formula	symmetry	case	method	result	experimental value
cubic La2Si2O7	Fd-3m	-2.4% [001] uniaxial strain	PBE	density 5.854 g/cm³; mean distance to the nearest neighbour 1.968 Å; shortest distance from La to its first shell of neighbours 2.174 Å; longest distance from La to its first shell of neighbours 2.174 Å; mean transverse strain 0.777 %	unstrained La2Si2O7 (type G (pseudo-orthorhombic, P21/n), P21/c): density 4.61 g/cm³ (powder, 293 K, pycnometer)
tetragonal PbBiInTe4	I-4m2	-	r2SCAN	density 6.952 g/cm³; mean distance to the nearest neighbour 3.014 Å; lattice constant a 6.325 Å; lattice constant c 12.44 Å; mean distance from the In site to its 6 nearest neighbours 3.079 Å	-
KTlAl2H8	Cmmm	-	PBEsol	density 3.764 g/cm³; mean distance to the nearest neighbour 1.893 Å; lattice constant a 6.835 Å; lattice constant b 6.842 Å; lattice constant c 5.763 Å; mean distance from the H site to its first shell of neighbours 1.747 Å	-
orthorhombic NbIr	Pmma	-	r2SCAN	density 14.82 g/cm³; mean distance to the nearest neighbour 2.763 Å; lattice constant a 4.610 Å; lattice constant b 2.829 Å; lattice constant c 4.898 Å; mean distance from the Ir site to its 12 nearest neighbours 2.827 Å	NbIr (L1_0, P4/mmm): density 15.2 g/cm³